Computed values

Crystal, Space group, System, Theory, Remark, Result
self-trapped holes (a peroxide at charge +2) in amorphous InGaZnO4 (cooled at 3 K/ps), -, "on atoms within a few Å of an O site at the top of the valence band, originally bonded to Ga at 1.86 Å, Zn at 2.01 Å, Ga at 2.08 Å, Zn at 2.16 Å", DD-PBE0, "a learned potential made the glass; not checked against measurements, and a related check on crystals missed; a single hole may be bound too weakly; one site in one model; includes a lasting rearrangement of the glass", (+/2+) level's depth below the conduction band minimum 1.59 eV; (+/2+) level relative to the valence band maximum 1.92 eV
wurtzite AlN, P63mc, "C on N's site, charge +5, C relaxed off the site, like an interstitial beside a vacancy", r2SCAN, -, minimum principal value of the onsite force-constant tensor Φii of the carbon atom 4.0 eV/Å²; intermediate principal on-site spring constant k_mid of carbon 6.8 eV/Å²; on-site spring constant k_max of carbon in the direction of greatest stiffness 92.2 eV/Å²
a single W adatom on Ti(0001) under 3% of biaxial compression, -, -, RPBE, not checked against measurements; functionals disagree on its spin; the clean slab's structure differs between functionals, adatom migration barrier for hopping in the most favorable direction 0.168 eV
reaction Al(C2H5)3* → Al(C2H5)2* + C2H5* on Al-terminated γ-TiAl(110) precovered with 17.5 F per nm², -, lateral cell area: 1.37 nm², rev-vdW-DF2, "this method missed its lab check on clean surfaces' barriers; the surface itself rearranges; the layer has a lower arrangement that the search missed; the barrier may be too high, as the path starts above the reactants' lowest state; the search may have missed a lower arrangement of the layer; may include a further rebuilding of the surface", reaction barrier measured from the adsorbed reactant 0.70 eV